GaIn2As2Sb (I-4m2) by DFT (LDA) -> elastic constant C44 35.57 GPa, Poisson's ratio (Hill average) 0.296, Vickers hardness (empirical estimate) 4.216 GPa, longitudinal speed of sound in a polycrystal 4.086 km/s, transverse speed of sound in a polycrystal 2.198 km/s, elastic Debye temperature 242.5 K
Ti6Ga2N (P-3m1) by r²SCAN+D3(BJ)-ATM -> formation energy -0.80 eV/atom